Calculated properties

## alpha-AlF₃ (space group #167), Rh incorporated on the Al sublattice (Rh_{Al})
DFT-r2SCAN results
remark: this charge state isn't settled
Rh–F nearest-neighbour bond length for charge -1: 2.02 Å
off-center displacement of Rh (charge state -1): 0.00 Å
Rh–F nearest-neighbour bond length for charge -2: 2.23 Å
off-center displacement of Rh (charge state -2): 0.00 Å